First-principles data

At the a learned potential, which relaxed it where DFT didn't level, Mg6VS8 (space group #225) shows a volume after relaxation with a machine-learning potential only of 18.07 Å^3/atom, a formation energy after relaxation with a machine-learned potential only of -1.516 eV per atom and a MLIP hull distance at the MLIP-optimized geometry of 69 meV per atom. According to the learned potential PET-OMATPES, at its own relaxed structure and not DFT's, YCoC4 (space group #141) has a volume after relaxation with a machine-learning potential only of 11.56 Å^3/atom, a formation energy after relaxation with a machine-learned potential only of 0.097 eV per atom and a MLIP hull distance at the MLIP-optimized geometry of 372 meV per atom. According to a learned potential, which relaxed it where DFT didn't, Ta3OsAs (space group #198) has a volume after relaxation with a machine-learning potential only of 16.22 Å^3/atom, a formation energy after relaxation with a machine-learned potential only of -0.219 eV per atom and a MLIP hull distance at the MLIP-optimized geometry of 262 meV per atom. At the a learned potential, which relaxed it where DFT didn't level, Ba3MoO6 (space group #14) shows a volume after relaxation with a machine-learning potential only of 16.56 Å^3/atom, a formation energy after relaxation with a machine-learned potential only of -2.803 eV per atom and a MLIP hull distance at the MLIP-optimized geometry of 36 meV per atom.